Simulation summary

aminated monoclinic HfO2(001), with 3.8 bridging NH2 and 3.8 bridging OH per nm², reaction N-H* + Hf(NMe2)4 → N-Hf(NMe2)3* + HNMe2 (Hf(NMe2)4 = tetrakis(dimethylamido)hafnium), 1.06 nm² cell
functional: optB88-vdW//r2SCAN+rVV10
remark: not checked against measurements; the slab has a lower form
reaction energy (from the separated reactants to the adsorbed products): -1.45 eV
reaction energy (from the separated reactants to the separated products): -1.07 eV
reaction energy (from the separated reactants to the separated products, with the surface annealed): -1.13 eV
desorption energy of the gaseous product: 0.38 eV

Mo(110) with a (2×1) array of threefold-coordinated O adatoms at a coverage of 0.5 ML, reaction [C4H9S]* + MoCl5 → Cl* + [C4H9S]MoCl4 at a full inhibitor layer of butanethiol (bound by BuSH → C4H9S* + ½ H2; 5.0 per nm²), A = 1.82 nm² per cell
functional: r2SCAN+rVV10
remark: not checked against measurements
reaction energy (from the separated reactants to the adsorbed products): -1.82 eV

bare TiN(100), reaction Ru(EtCp)(NC4H4) → C11H12NRu* + H* (by C-H scission, on the surface's metal atoms; Ru(EtCp)(NC4H4) = (ethylcyclopentadienyl)(pyrrolyl)ruthenium) at a full inhibitor layer of bis(dimethylamino)dimethylsilane (bound by SiMe2(NMe2)2 → SiC4H12N* + C2H6N*; 1.1 per nm²), less one molecule per cell,, 1.78 nm² cell
functional: optB88-vdW//r2SCAN+rVV10
remark: not checked against measurements; its electronic state is in doubt
reaction energy (from the separated reactants to the adsorbed products): -2.45 eV

amorphous SiO2 with 4.1×10¹⁴ OH/cm², reaction O-[C3H9Si]* + AlH3(NMe3) → O-AlH2(NMe3)* + [C3H9Si]H (AlH3(NMe3) = trihydrido(trimethylamine)aluminium) at a full inhibitor layer of (dimethylamino)trimethylsilane (bound by SiMe3(NMe2) + H* → SiC3H9* + C2H7N; 2.8 per nm²), less one molecule per cell,, A = 1.45 nm² per cell
functional: rev-vdW-DF2//r2SCAN+rVV10
remark: not checked against measurements; one patch of a glass that a learned potential made; the slab has a lower form
reaction energy (from the separated reactants to the adsorbed products): -0.82 eV
reaction energy (from the separated reactants to the separated products): -0.36 eV

amorphous MoO3 with an OH density of 4.1 nm⁻², as a model of native Mo oxide, reaction O-H* + Ru(tmm)(CO)3 → O-Ru(CO)3(tmm·H)* (Ru(tmm)(CO)3 = tricarbonyl(trimethylenemethane)ruthenium) at a full inhibitor layer of pyridine (bound by pyridine → C5H4N* + H*; 2.0 per nm²), less one molecule per cell,, A = 1.46 nm² per cell
functional: rev-vdW-DF2//r2SCAN+rVV10
remark: not checked against measurements; one patch of a glass that a learned potential made
reaction energy (from the separated reactants to the adsorbed products): -0.79 eV

bare Ru(0001), reaction TiBr4 → TiBr3* + Br* at a full inhibitor layer of (dimethylamino)trimethylsilane (bound by SiMe3(NMe2) → SiC5H14N* + ½ H2; 1.9 per nm²), 1.57 nm² cell
functional: rev-vdW-DF2//r2SCAN+rVV10
remark: not checked against measurements; the inhibitors move aside, over an unknown barrier
reaction energy (from the separated reactants to the adsorbed products): -2.29 eV

bare W(110), reaction MoCl5 → MoCl4* + Cl* at a full inhibitor layer of imidazole (bound by imidazole → C3H3N2* + ½ H2; 6.1 per nm²), less one molecule per cell,, 1.48 nm² cell
functional: optB88-vdW//r2SCAN+rVV10
remark: not checked against measurements; the inhibitors move aside, over an unknown barrier
reaction energy (from the separated reactants to the adsorbed products): -3.04 eV

amorphous RuO2 film on Ru(0001) bearing 3.8 OH/nm² (model of the native oxide on Ru), reaction Ru(chd)(CO)3 → Ru(CO)3* + chd* (Ru(chd)(CO)3 = tricarbonyl(1,3-cyclohexadiene)ruthenium), A = 1.57 nm² per cell
functional: RPBE//r2SCAN+rVV10
remark: not checked against measurements; its electronic state is in doubt; one patch of a glass that a learned potential made
reaction energy (from the separated reactants to the adsorbed products): 1.49 eV

amorphous WO3 with 4.1 OH per nm² (a model of tungsten's native oxide), carrying the product of O-H* + Ru(EtCp)(NC4H4) → O-Ru(EtCp)* + pyrrole, reaction Ru(EtCp)* + H2 → RuH* + EtCpH, 1.46 nm² cell
functional: r2SCAN+rVV10
remark: not checked against measurements; a structure isn't fully relaxed; one patch of a glass that a learned potential made; the reference surface relaxed to a lower form
reaction energy (from the separated reactants to the separated products): 3.84 eV
desorption energy of the gaseous product: 3.53 eV

β-Si3N4(0001) surface terminated with 6.0 Si-H and 6.0 NH groups per nm², reaction N-H* + Ru(tmm)(CO)3 → N-Ru(CO)3(tmm·H)* (Ru(tmm)(CO)3 = tricarbonyl(trimethylenemethane)ruthenium), A = 1.50 nm² per cell
functional: r2SCAN+rVV10
remark: not checked against measurements
reaction energy (from the separated reactants to the adsorbed products, with the surface annealed): 0.23 eV

bare Cu(100), reaction HfCl4 → HfCl3* + Cl* at a full inhibitor layer of butanethiol (bound by BuSH → C4H9S* + ½ H2; 5.9 per nm²), 1.01 nm² cell
functional: optB88-vdW//r2SCAN+rVV10
remark: not checked against measurements; includes a rearrangement of the surface; the inhibitors move aside, over an unknown barrier
reaction energy (from the separated reactants to the adsorbed products): 0.87 eV